Calculated properties

Formula	Space group	Theory	Conduction-band effective mass [mₑ]
CsH2SbO4	P21	PBE	0.63
monoclinic InB₅N₆	Cm	LAK	0.61
monoclinic SnSiO₄	C2	LDA	0.63
matlockite-type SrFBr	P4/nmm	PBE+D3+SOC	0.52